First-principles data

[r²SCAN+rVV10] Mn_6 cluster on the clean NiAl(110) surface, most stable 3D or vertical isomer (remark: its magnetic state differs between methods): d_min(Mn-Mn) in the cluster = 2.24 Å, d_min to surface Al = 2.43 Å, sum of the Bader charges of the cluster atoms = 0.60 e, total Hirshfeld spin moment of the cluster = 21.0 μ_B, cluster–support adhesion energy, E_adh (gas-phase cluster fixed in the adsorbed geometry as reference, positive for binding) = 11.33 eV
[r²SCAN+rVV10] 6-atom Mn cluster on bare β-Si3N4(0001), lowest-energy flat-lying configuration (remark: the program warned about an electronic state; the surface is metastable, as it has a lower form; the flat form isn't level): d_min(Mn-Mn) in the cluster = 2.58 Å, d_min to surface N = 1.96 Å, sum of the Bader charges of the cluster atoms = 4.17 e, total Hirshfeld spin moment of the cluster = 0.3 μ_B, cluster–support adhesion energy, E_adh (gas-phase cluster fixed in the adsorbed geometry as reference, positive for binding) = 17.78 eV